Simulation summary

anatase TiO2 with 1 Sr for Ti and 2 F for O in 8 formula units (lowest arrangement found, stress-free) was studied in r²SCAN+rVV10 (remark: this method missed its lab check; these methods wrongly put other TiO2 phases below rutile), where its energy relative to the rutile phase equals -116.0 meV per formula unit.